DFT results

According to a thermal average over PBEsol's bands (fitted to HSE06's), BeO (beryllium monoxide) in Pbam (carriers: holes) has a hole conductivity effective mass (HSE06 bands) of 1.369 mₑ.

According to a thermal average over PBEsol's bands (fitted to HSE06's, with spin-orbit coupling), PbAu2Cl8 in I422 has a hole conductivity effective mass (HSE06 bands) of 3.921 mₑ.

According to a thermal average over PBEsol's bands (fitted to HSE06's, with spin-orbit coupling), ordered LiGaTe0.5Se1.5 in C2 has a hole conductivity effective mass (HSE06 bands) of 0.631 mₑ.

At the a thermal average over PBEsol's bands (fitted to HSE06's, with spin-orbit coupling) level, 2H-plumbous iodide shows a hole conductivity effective mass (HSE06 bands) of 0.652 mₑ.

At the a thermal average over PBEsol's bands (fitted to HSE06's) level, CsMgH3 in R-3m (carriers: holes) shows a hole conductivity effective mass (HSE06 bands) of 1.186 mₑ.

At the a thermal average over PBEsol's bands (fitted to HSE06's, with spin-orbit coupling) level, zincblende aluminium antimonide (carriers: holes) shows a hole conductivity effective mass (HSE06 bands) of 0.394 mₑ.

At the a thermal average over PBEsol's bands (fitted to HSE06's, with spin-orbit coupling) level, AlN in F-43m (carriers: holes) shows a hole conductivity effective mass (HSE06 bands) of 1.520 mₑ.

At the a thermal average over PBEsol's bands (fitted to HSE06's, with spin-orbit coupling) level, AuCl (aurous chloride) in P4_2/ncm (carriers: holes) shows a hole conductivity effective mass (HSE06 bands) of 0.847 mₑ.